Computed values

Mg2WMoO6 [R3, #146], Sb_Mg center (site 1 of 2), substitution level 1/8 by HSE06 → N(E) within ~0.4 eV of EF 0.034 states/eV per atom, spin polarisation of the electronic states near the Fermi level -99.69 %, total spin magnetic moment of the cell 7 μB, highest spin magnetic moment among all atomic sites 1.885 μB
Sr6TaO8 [Fm-3m], Na substituting for Sr, 1 in 12 by r2SCAN+SOC → N(E) within ~0.4 eV of EF 0.212 states/eV per atom
Sr2MgAg3Bi4 [C222, #21], Hf_Sr center, substitution level 1/6 by HISS → N(E) within ~0.4 eV of EF 0.139 states/eV per atom
ScIr2Ga4 [R-3m, #166], neutral V_Ga center (11-fold site), 49-atom host supercell by HSE06 → N(E) within ~0.4 eV of EF 0.353 states/eV per atom